DFT results

With TASK, we obtain for a regular Si-Si bond with added H and Cl near the interface of SiO2 on Si(001) (model 2) (distance from interface 1 into the Si: 1.9 Å) (remark: one site in one model; one charge is only metastable; the same calculation in HSE06 missed its lab check) a transition level above valence band of Si (+2/+1) of -0.56 eV, a transition level above valence band of Si (+2/0) of -1.22 eV and a transition level above valence band of Si (+1/0) of -1.89 eV.